AgGaOS (0 0 1) surface (#14), 11.6-Å-thick slab; r2SCAN meta-GGA (remark: doubtful: it includes the strain energy of another functional's geometry); specific surface energy 0.52 J/m2
AgAl₂Zr₂ (1 0 0) surface (#127), 9.9-Å-thick slab; HSE06 hybrid DFT (remark: doubtful: it includes the strain energy of another functional's geometry); specific surface energy 1.92 J/m2